Computed values

Calculations on GeSb2Se2Te2 (R-3m) with r2SCAN yield a calculated E_gap of 0.00 eV.
With r2SCAN, we obtain for W4VZr (F-43m) an atomic volume of 17.5 A^3/atom.
Calculations on YNaSe2 (P-3m1) (cell parameters taken from NaInSe2) with HSE06 yield a calculated direct gap E_g,dir of 3.406 eV.
Calculations on HgBe3S4 (P-43m) with PET-OMAD-S (machine-learned potential) yield a bulk modulus B_0 of 86 GPa.